Calculated properties

At the r²SCAN level, SnCO3 (space group R3m) shows a net magnetization of 0.00 Bohr magnetons per atom.